Relaxed structures from a DFT study of Zn substituting for Ir at the Σ5 (310)[001] symmetric tilt grain boundary in CsCl-type IrAl

They can include metastable forms and reference structures, such as a clean host or a free molecule. Learned potentials proposed many of the starting structures, and made any amorphous part.

A slab (Al78Ir77Zn), relaxed in r2SCAN with the first 24 atoms held:
156
Lattice="8.9808 0 0 0 9.4666 0 0 0 38.58" pbc="T T F"
Al 1.499 7.913 16.852
Al 4.492 7.913 16.852
Al 7.486 7.913 16.852
Al 1.499 1.309 17.515
Al 4.492 1.309 17.515
Al 7.486 1.309 17.515
Ir 0.002 5.98 17.542
Ir 2.995 5.98 17.542
Ir 5.989 5.98 17.542
Al 1.499 4.112 18.808
Al 4.492 4.112 18.808
Al 7.486 4.112 18.808
Ir 0.002 9.014 18.815
Ir 2.995 9.014 18.815
Ir 5.989 9.014 18.815
Al 1.499 1.297 20.113
Al 4.492 1.297 20.113
Al 7.486 1.297 20.113
Ir 0.002 5.979 20.097
Ir 2.995 5.979 20.097
Ir 5.989 5.979 20.097
Al 1.499 7.908 20.777
Al 4.492 7.908 20.777
Al 7.486 7.908 20.777
Al 1.483 4.965 6.522
Al 4.512 4.967 6.521
Al 7.489 5.119 6.474
Ir 6.039 3.25 7.357
Ir 8.938 3.25 7.358
Al 7.486 1.253 8.027
Al 1.451 1.386 8.103
Al 4.545 1.386 8.103
Ir 2.998 6.044 8.129
Ir 0.011 6.139 8.205
Ir 5.983 6.139 8.204
Al 1.524 4.211 9.072
Al 4.471 4.21 9.072
Al 7.488 4.289 9.139
Ir 0.005 8.993 9.125
Ir 5.986 8.993 9.127
Ir 2.998 9.096 9.092
Al 1.538 7.13 9.938
Al 4.456 7.13 9.938
Al 7.487 7.114 9.979
Ir 5.997 2.347 10.104
Ir 8.978 2.346 10.104
Ir 2.997 2.377 10.069
Al 1.5 0.423 10.943
Al 4.493 0.424 10.944
Al 7.487 0.414 10.937
Ir 0.016 5.192 11.025
Ir 2.997 5.196 11.003
Ir 5.979 5.192 11.026
Al 1.502 3.269 11.931
Al 4.491 3.269 11.931
Al 7.487 3.28 11.939
Ir 2.997 7.993 11.946
Ir 0.008 7.991 11.961
Ir 5.985 7.991 11.961
Ir 2.996 1.343 12.918
Ir 0.003 1.35 12.908
Ir 5.99 1.351 12.908
Al 1.505 6.109 12.895
Al 4.488 6.109 12.895
Al 7.487 6.109 12.895
Ir 0.004 4.195 13.835
Ir 2.996 4.192 13.825
Ir 5.988 4.195 13.835
Al 1.5 8.907 13.83
Al 4.492 8.907 13.83
Al 7.486 8.906 13.825
Al 1.499 2.299 14.803
Al 4.493 2.299 14.803
Al 7.487 2.302 14.802
Ir 0.003 7.036 14.792
Ir 2.996 7.036 14.789
Ir 5.989 7.036 14.792
Ir 0.002 0.338 15.743
Ir 5.989 0.339 15.743
Al 1.5 5.126 15.732
Al 4.492 5.126 15.732
Al 7.486 5.126 15.733
Ir 2.996 0.332 15.753
Ir 0.003 3.209 16.716
Ir 2.996 3.208 16.714
Ir 5.989 3.209 16.716
Ir 0.002 3.203 20.906
Ir 2.995 3.203 20.906
Ir 5.989 3.203 20.904
Ir 0.002 0.332 21.89
Ir 2.995 0.332 21.892
Ir 5.989 0.332 21.889
Al 1.499 5.12 21.897
Al 4.492 5.12 21.896
Al 7.486 5.12 21.896
Al 1.499 2.297 22.813
Al 4.491 2.296 22.812
Al 7.487 2.296 22.811
Ir 0.003 7.03 22.854
Ir 2.995 7.029 22.855
Ir 5.989 7.03 22.853
Ir 0.003 4.186 23.797
Ir 2.995 4.186 23.797
Ir 5.989 4.184 23.79
Al 1.499 8.893 23.806
Al 4.491 8.894 23.804
Al 7.487 8.894 23.804
Ir 0.003 1.348 24.715
Ir 2.995 1.348 24.716
Ir 5.989 1.347 24.709
Al 1.499 6.098 24.736
Al 4.493 6.098 24.732
Al 7.485 6.099 24.732
Al 1.499 3.262 25.689
Al 4.491 3.261 25.684
Al 7.487 3.261 25.683
Ir 0.002 7.984 25.701
Ir 2.995 7.984 25.702
Ir 5.989 7.985 25.698
Al 4.493 0.423 26.648
Al 7.486 0.423 26.648
Ir 5.989 5.149 26.606
Ir 2.999 5.16 26.621
Ir 8.979 5.16 26.62
Al 1.499 0.423 26.654
Ir 5.99 2.344 27.536
Ir 3 2.339 27.556
Ir 8.979 2.339 27.555
Al 4.508 7.047 27.647
Al 7.471 7.047 27.646
Al 1.5 7.042 27.659
Ir 0.001 8.96 28.499
Ir 2.998 8.96 28.5
Ir 5.99 8.969 28.494
Al 1.499 4.263 28.556
Al 4.495 4.293 28.602
Al 7.485 4.293 28.602
Al 1.499 1.423 29.477
Al 4.51 1.405 29.468
Al 7.47 1.406 29.468
Ir 3.001 6.173 29.497
Ir 5.991 6.179 29.477
Ir 8.98 6.173 29.494
Ir 3.007 3.319 30.405
Ir 5.989 3.303 30.372
Ir 8.972 3.321 30.405
Al 4.493 7.934 30.574
Al 7.489 7.933 30.575
Al 1.498 7.981 30.553
Ir 3.006 0.438 31.248
Ir 8.973 0.439 31.248
Ir 5.99 0.406 31.251
Zn 1.499 5.166 31.32
Al 1.499 2.215 32.105
Al 4.516 2.237 32.101
Al 7.463 2.238 32.101

A slab (Al78Ir77Zn), relaxed in r2SCAN with the first 24 atoms held:
156
Lattice="8.9808 0 0 0 9.4666 0 0 0 38.58" pbc="T T F"
Al 1.499 7.913 16.852
Al 4.492 7.913 16.852
Al 7.486 7.913 16.852
Al 1.499 1.309 17.515
Al 4.492 1.309 17.515
Al 7.486 1.309 17.515
Ir 0.002 5.98 17.542
Ir 2.995 5.98 17.542
Ir 5.989 5.98 17.542
Al 1.499 4.112 18.808
Al 4.492 4.112 18.808
Al 7.486 4.112 18.808
Ir 0.002 9.014 18.815
Ir 2.995 9.014 18.815
Ir 5.989 9.014 18.815
Al 1.499 1.297 20.113
Al 4.492 1.297 20.113
Al 7.486 1.297 20.113
Ir 0.002 5.979 20.097
Ir 2.995 5.979 20.097
Ir 5.989 5.979 20.097
Al 1.499 7.908 20.777
Al 4.492 7.908 20.777
Al 7.486 7.908 20.777
Al 1.501 5.065 6.49
Al 4.495 5.065 6.49
Al 7.488 5.065 6.49
Ir 0.006 3.241 7.344
Ir 2.999 3.241 7.344
Ir 5.993 3.241 7.345
Al 1.501 1.297 8.037
Al 4.494 1.297 8.037
Al 7.488 1.297 8.037
Ir 0.004 6.147 8.191
Ir 2.997 6.147 8.191
Ir 5.991 6.147 8.191
Al 1.501 4.261 9.109
Al 4.494 4.261 9.109
Al 7.488 4.26 9.109
Ir 0.002 8.995 9.115
Ir 2.995 8.995 9.115
Ir 5.989 8.995 9.115
Al 1.5 7.113 9.977
Al 4.493 7.113 9.977
Al 7.487 7.113 9.977
Ir 0.004 2.336 10.098
Ir 2.997 2.336 10.098
Ir 5.991 2.336 10.098
Al 1.5 0.414 10.931
Al 4.493 0.414 10.931
Al 7.487 0.414 10.931
Ir 0.003 5.187 11.027
Ir 2.997 5.187 11.027
Ir 5.991 5.187 11.027
Al 1.5 3.263 11.929
Al 4.494 3.263 11.929
Al 7.487 3.263 11.929
Ir 0.003 7.99 11.965
Ir 2.996 7.99 11.965
Ir 5.99 7.99 11.965
Ir 0.003 1.346 12.907
Ir 2.996 1.347 12.907
Ir 5.99 1.347 12.907
Al 1.5 6.107 12.904
Al 4.493 6.108 12.904
Al 7.487 6.108 12.904
Ir 0.003 4.191 13.834
Ir 2.996 4.191 13.834
Ir 5.99 4.191 13.833
Al 1.499 8.907 13.83
Al 4.493 8.907 13.83
Al 7.487 8.907 13.83
Al 1.499 2.299 14.801
Al 4.493 2.299 14.8
Al 7.487 2.299 14.801
Ir 0.002 7.035 14.795
Ir 2.996 7.036 14.795
Ir 5.989 7.036 14.795
Ir 0.002 0.338 15.743
Ir 2.996 0.339 15.743
Ir 5.989 0.339 15.743
Al 1.499 5.123 15.734
Al 4.493 5.124 15.733
Al 7.486 5.124 15.734
Ir 0.003 3.208 16.716
Ir 2.997 3.208 16.715
Ir 5.99 3.208 16.715
Ir 0.003 3.205 20.908
Ir 2.994 3.203 20.905
Ir 5.99 3.202 20.904
Ir 0.002 0.326 21.881
Ir 2.996 0.333 21.893
Ir 5.988 0.332 21.89
Al 1.499 5.122 21.898
Al 4.492 5.121 21.897
Al 7.485 5.122 21.897
Al 1.499 2.296 22.811
Al 4.492 2.298 22.811
Al 7.487 2.296 22.809
Ir 0.002 7.028 22.857
Ir 2.996 7.028 22.858
Ir 5.988 7.029 22.855
Ir 0.003 4.188 23.802
Ir 2.995 4.184 23.795
Ir 5.99 4.183 23.791
Al 1.499 8.891 23.805
Al 4.491 8.893 23.804
Al 7.486 8.892 23.802
Ir 0.003 1.344 24.697
Ir 5.989 1.35 24.711
Ir 2.996 1.351 24.719
Al 1.497 6.098 24.742
Al 4.496 6.093 24.744
Al 7.484 6.098 24.738
Al 1.497 3.26 25.685
Al 4.494 3.264 25.688
Al 7.488 3.263 25.682
Ir 0 7.986 25.706
Ir 2.997 7.983 25.701
Ir 5.987 7.986 25.697
Al 1.497 0.427 26.645
Al 4.497 0.43 26.647
Al 7.487 0.428 26.639
Ir 5.997 5.146 26.615
Ir 2.99 5.153 26.619
Ir 8.975 5.164 26.635
Ir 5.999 2.353 27.543
Ir 3 2.344 27.561
Ir 8.98 2.352 27.555
Al 1.508 7.049 27.647
Al 7.46 7.043 27.642
Al 4.505 7.035 27.657
Ir 2.996 8.958 28.49
Ir 5.994 8.965 28.486
Ir 8.978 8.987 28.497
Al 1.441 4.234 28.584
Al 4.492 4.286 28.576
Al 7.585 4.245 28.711
Al 4.511 1.398 29.449
Al 1.478 1.439 29.463
Al 7.501 1.442 29.462
Ir 2.988 6.144 29.491
Ir 5.995 6.135 29.48
Ir 0.012 6.206 29.481
Ir 2.977 3.313 30.386
Ir 5.986 3.289 30.372
Al 7.455 7.942 30.527
Al 1.531 7.988 30.518
Al 4.486 7.912 30.562
Ir 3.008 0.445 31.226
Ir 5.984 0.402 31.225
Zn 1.328 4.987 31.223
Ir 8.978 0.472 31.257
Al 7.458 2.251 32.04
Al 1.498 2.247 32.064
Al 4.514 2.225 32.107
